First-principles data

Pd(111)–γ-LiAlO2-type LiAlO2(100) interface | r2SCAN+rVV10 with HSE06 band edges | electron barrier 3.61 eV
TlAu(IO3)4 in C2 | DFT-r2SCAN | field gradient Vzz (Au) 13.8 ×10²¹ V/m² | field gradient's asymmetry (Au) 0.20 | quadrupole coupling size (Au) 183 MHz | highest NQR line (Au) 92.0 MHz
InGaP2(110)/Nb3Ir interface | r2SCAN with HSE06 band edges (remark: this method failed its lab check) | electron barrier 0.42 eV
Ni(SCN)2 in C2/m, at 300 K | r2SCAN+rVV10 | frequency below which heat is carried in 100 nm grains (90%) 167 cm-1
Mg6AuSn in No. 123 | DFT-r2SCAN | field gradient Vzz (Au) -5.81 ×10²¹ V/m² | field gradient's asymmetry (Au) 0.00 | quadrupole coupling size (Au) 76.8 MHz | highest NQR line (Au) 38.4 MHz
α-La2W2O9, vacancy on the W sublattice, Wyckoff 2i, x = 0.22, y = 0.94, z = 0.27, growth conditions giving the defect its lowest formation energy | r2SCAN with HSE06 band edges | formation energy with Fermi level in mid gap 5.78 eV
Y5Re2O12 in No. 12 | DFT-HSE06 | calculated least direct gap 0.78 eV
BaAgCr2O8 in No. 2 | r2SCAN shifted to the HSE06 gap | direct absorption at 589 nm 5.5 per μm
P63/m Ba4Ta2O9(0001) on R3m Sb2TeSe2(0001) | r2SCAN+rVV10 with HSE06 band edges (remark: this method missed its lab check) | valence offset (film less substrate) -0.05 eV
YCo2Zn4 in No. 139 | r2SCAN with spin–orbit coupling | magnetic anisotropy constant 0.38 MJ/m³ | magnetic anisotropy energy 0.12 meV per magnetic atom
BaMnF4 in No. 141 | r2SCAN with spin–orbit coupling | magnetic anisotropy constant 0.025 MJ/m³ | magnetic anisotropy energy 0.019 meV per magnetic atom
Sr2CrN3 in No. 63 | DFT-r2SCAN | Curie Weiss temperature -20 K
Al5C3N in No. 194, electron transport | r2SCAN with spin–orbit coupling | highest power factor over relaxation time (300 K) 9.2 ×10¹⁰ W/(m K² s) | highest power factor over relaxation time (600 K) 27 ×10¹⁰ W/(m K² s) | highest power factor over relaxation time (900 K) 46 ×10¹⁰ W/(m K² s)
Au2F in No. 5 | DFT-r2SCAN | field gradient Vzz (Au) -12.9 ×10²¹ V/m² | field gradient's asymmetry (Au) 0.12 | quadrupole coupling size (Au) 171 MHz | highest NQR line (Au) 85.6 MHz
AlTi2Te4 in No. 12 | r2SCAN with spin–orbit coupling | magnetic anisotropy constant 0.087 MJ/m³ | magnetic anisotropy energy 0.048 meV per magnetic atom
orthorhombic AgGaS2, Ga interstitial | DFT-HSE06 | transition level above valence band (+3/+1) 0.81 eV | transition level below conduction band (+3/+1) 1.58 eV
Hg2GeSiAs4 in I-4 | HSE06 with spin–orbit coupling | undoped carriers of each sign (300 K) 5e+16 per cm³ | undoped carriers of each sign (600 K) 5.6e+17 per cm³ | undoped carriers of each sign (900 K) 2e+18 per cm³
ZrVSi2O7 in No. 5 | r2SCAN+U | vibrational entropy (50 K) 7 J/(mol K)
Rb2AuVSe4 in No. 70 | r2SCAN+rVV10 | quadrupole coupling size (Au) 155 MHz | highest NQR line (Au) 77.9 MHz
Sr4AsSe2 in No. 63 | r2SCAN+rVV10 | energy above hull 83 meV/atom | cohesive energy 4.09 eV/atom | density 4.20 g/cm³
AgInW2O8 in P2/c, W on In's site | r2SCAN with HSE06 band edges (remark: further charges may be stable) | zero phonon line (electron capture at charge +3) 1.78 eV | relaxation energy (electron capture at charge +3) 0.57 eV | mean phonon energy (electron capture at charge +3) 70 meV | emission peak if radiative (electron capture at charge +3) 1.21 eV | emission width at 300 K (electron capture at charge +3) 0.50 eV
InCr3Te3 in No. 176 | DFT-r2SCAN | Curie Weiss temperature -1320 K
Ag2HgSeBr2 in Cmc21 | r2SCAN+rVV10 | field gradient Vzz (Hg) -57.1 ×10²¹ V/m² | field gradient's asymmetry (Hg) 0.17 | quadrupole coupling size (Hg) 534 MHz | highest NQR line (Hg) 268 MHz
orthorhombic FeS2, vacancy on the S sublattice | DFT-HSE06 | transition level above valence band (-1/-2) 1.81 eV | transition level below conduction band (-1/-2) 0.43 eV